Ca2ZnNAs(010) slab (#11), film thickness 5.7 Å by HSE06 hybrid DFT => ionisation energy 4.21 eV
Zr2TiZn3(101) slab (#123), film thickness 12.2 Å by r2SCAN meta-GGA => ⟨dNN⟩ 2.770 Å, vertical distance between the film's topmost and bottommost nuclei 11.64 Å, shortest interatomic distance d_min 2.675 Å
Na3HS2O8 (P21/c), P substituting for O (site 2 of 8), 1 in 32 by HSE06 hybrid DFT => lattice constant a 8.720 Å, lattice parameter b 9.691 Å, lattice parameter c 9.545 Å, mean separation between the doped site and its nearest neighbour (NN) 1.407 Å, relative variation of the volume per atom 3.891 %
RbNa4I5(010) slab (#12), film thickness 4.6 Å by r2SCAN meta-GGA => calculated lowest direct band-gap energy E_dir 4.252 eV